## Mo (110), bare, reaction [CH3O3S]* + MoCl5 → Cl* + [CH3O3S]MoCl4* at a full inhibitor layer of methanesulfonic acid (bound by MeSO3H → CH3SO3* + ½ H2; 5.9 per nm²), 1.54 nm² of surface per supercell
rev-vdW-DF2//r²SCAN+rVV10 results
remark: not checked against measurements
reaction energy before product desorption, relative to the separated reactants: 0.08 eV